PBE predicts that a neutral Al-on-In antisite (Al<sub>In</sub>) (4-fold site) in ordered InGa<sub>0.5</sub>Al<sub>0.5</sub>O<sub>3</sub> [Cm] (30-atom cell) has a calculated largest gap near E<sub>F</sub> of 1.696 eV and a calculated ε(lowest unoccupied) − ε(highest occupied) of 1.696 eV.
HSE06@PBE predicts that CaSnSiO5 [C2/c] has a calculated largest gap near E<sub>F</sub> of 5.279 eV and a calculated ε(lowest unoccupied) − ε(highest occupied) of 5.279 eV.